crystal, space group, case, functional, remark, result, observed
Sc3AlSi2, Immm, -, optPBE-vdW, -, formation energy per atom -0.7 eV atom⁻¹, -
Pb6S5, C2/m, ε_biax = -1% in the (001) plane, PBEsol, -, average volume per atom 27 Å³/atom, -
MnPt8, I4/mmm, -, MACE-MPA-0 (machine-learned potential), -, lowest ω_opt(Γ) (< 0 if imaginary) 79.98 1/cm, -
MgCd5Te6, Pm, -, HSE06, -, theoretical VBM–CBM gap 1.8 eV, -
ZrCrN, P4/nmm, -, PET-OMat-S (machine-learned potential), without LO-TO splitting, highest optical phonon frequency at Γ 516 1/cm, -
TiCu2Pt, P4mm, -, HSE06, doubtful: it includes the strain energy of another functional's geometry, formation energy per atom -0.3 eV atom⁻¹, -
BaSrMg, Imma, -, MS-PBEl, doubtful: it includes the strain energy of another functional's geometry, formation energy per atom 0.0 eV atom⁻¹, -
Sc6YInO12, R-3, -, r²SCAN, -, lowest ω_opt(Γ) (< 0 if imaginary) 114.7 1/cm, -
ZnCd2Se3, P3m1, "ε_[0001] = -3%, uniaxial", r²SCAN, -, lowest ω_opt(Γ) (< 0 if imaginary) 22.29 1/cm, -
Ti2GaN, R-3m, "[1-100], [0001] shear strain component = +2.25%", r²SCAN, -, average DOS within approximately ±0.2 eV of the Fermi level 0.408 states/eV per atom; mean carrier speed at the Fermi energy 3.540 10⁵ m/s; E_strain 2.116 meV per atom; σ_shear 2.371 GPa, -
ordered Cd0.25Mg0.5Zn0.25Se0.25Te0.75, Amm2, -, PET-MAD-S 1.6 (machine-learned potential), -, lowest ω_opt(Γ) (< 0 if imaginary) 33.67 1/cm, -
Ba2SnF6, Immm, -, r²SCAN+rVV10, -, electron band mass 0.93 m_0, -
Mo2RuIr5Al4, I4/mmm, -, LDA, -, average DOS within approximately ±0.4 eV of the Fermi level 0.328 states/eV per atom, -
Pt4Au, C2/m, -, PBEsol, -, average volume per atom 15 Å³/atom, -
epsilon-TaN, P-62m, -, optB86b-vdW, -, formation energy per atom -1.4 eV atom⁻¹, TaN (hexagonal): formation enthalpy -251 kJ/mol (298 K)
AgGaCl3Br, P1, "ε_[100] = -2%, uniaxial", PET-OMAD-S (machine-learned potential), without LO-TO splitting, highest optical phonon frequency at Γ 351 1/cm, -
K5AuO2Te, P4/mmm, -, r²SCAN, -, average volume per atom 30 Å³/atom, -
In2Ga2Al2SbAs5, P1, -, LDA, -, average volume per atom 25 Å³/atom, -
Pb4SnSTe4, R-3m, -, PET-OMat-S (machine-learned potential), -, polycrystalline shear modulus in the Voigt-Reuss-Hill approximation 19.48 GPa; Hill-averaged Young's modulus 50.22 GPa; elastic constant C11 64.46 GPa; elastic constant C12 23.16 GPa; elastic constant C13 32.26 GPa; elastic constant C33 52.77 GPa, -
In2Bi2Se5, P-3m1, -, BEEF-vdW, -, average volume per atom 30 Å³/atom, -
In6AlP4As3, R3m, -, HSE06, -, electron band mass 0.07 m_0, -
EuCa3Zn2, P4mm, -, HSE06, without LO-TO splitting, highest optical phonon frequency at Γ 161 1/cm, -
NbIrSi, F-43m, -, PBEsol, without LO-TO splitting, highest optical phonon frequency at Γ 287 1/cm, -
ordered Zr0.5Ti0.5Te2, P2/m, -, rVV10, -, average volume per atom 30 Å³/atom, -